Calculated properties

Formula & Space group & Method & Formation energy per atom [eV/atom] \\
\hline
AlZnMg6 & Pm-3, No. 200 & HSE06 & 0.01 \\